At the DFT (PBE) level, the (11-20) face of PbCdSeTe (No. 160) (d_slab = 8.5 Å) shows an electron affinity of 3.86 eV.